Computed values

compound, symmetry, system, theory, result
monoclinic Sn3HfO8, "Pm, no. 6", -, PBEsol, lowest zone-centre optic mode frequency (negative when imaginary) 43.80 cm⁻¹; average high-frequency dielectric constant 4.200; long-wavelength index of refraction (isotropic average) 2.049
tetragonal Ga3Ni2Pt, "P4/mmm, no. 123", -, PBEsol, lowest zone-centre optic mode frequency (negative when imaginary) 49.70 cm⁻¹
tetragonal Mn2La2O3Te2, "I4/mmm, no. 139", in the La2Mn2O3Se2 lattice, PET-OMat-S (machine-learned potential), lowest zone-centre optic mode frequency (negative when imaginary) 49.37 cm⁻¹
tetragonal GaInCu2S4, "I-4, no. 82", shear strain of +1.8% between the [001] and [110] directions, HSE06, lowest zone-centre optic mode frequency (negative when imaginary) 74.47 cm⁻¹